Computed values

## ScInN2 in R3m, #160
vdW-DF-cx results
conduction-band effective mass: 0.20 m_e

## NaInSe2 in R-3m, #166
DFT (PBEsol) results
conduction-band effective mass: 0.34 m_e

## K2Te in Fm-3m, -1% biaxial strain in the (001) plane
PBE+D3 results
conduction-band effective mass: 0.30 m_e

## zinc-blende CdTe
GLLB-SC results
conduction-band effective mass: 0.09 m_e
lab value: electron mass 0.096 m_e (cubic)

## BeZnS2 in P3m1, #156, +1% uniaxial strain along [0001]
DFT (PBEsol) results
conduction-band effective mass: 0.47 m_e

## cubic BN, +2% biaxial strain in the (111) plane
GLLB-SC results
conduction-band effective mass: 0.40 m_e

## NaCl-type CsBr
DFT (PBEsol) results
conduction-band effective mass: 0.36 m_e

## antifluorite Na2Se in Fm-3m, #225, at 0.5 GPa
mBJ results
conduction-band effective mass: 0.38 m_e

## zinc-blende ZnSe in F-43m
DFT (PBEsol) results
conduction-band effective mass: 0.09 m_e
lab value: electron mass 0.16 m_e (zone-centre band edge, estimated for 0 K)

## GaAl2P2Sb in Cm, #8
PBEsol+D3 results
conduction-band effective mass: 0.34 m_e

## GePbC2 in P-4m2, #115
PBEsol+D3(BJ) results
conduction-band effective mass: 0.08 m_e

## LiPN2 in I-42d
AM05 results
conduction-band effective mass: 0.45 m_e

## ScAl2N3 in P3m1, #156, +3% uniaxial strain along [0001]
DFT (PBEsol) results
conduction-band effective mass: 1.31 m_e

## O3-NaCoO2 in R-3m
mBJ results
conduction-band effective mass: 1.85 m_e

## C in Fd-3m, #227
DFT (PBE) results
conduction-band effective mass: 0.40 m_e
lab value: electron mass 0.386 m_e (diamond, single crystal, conductivity, time-resolved cyclotron resonance)

## rock-salt BaS in Fm-3m, +1% biaxial strain in the (001) plane
DFT (PBEsol) results
remark: doubtful
conduction-band effective mass: 0.43 m_e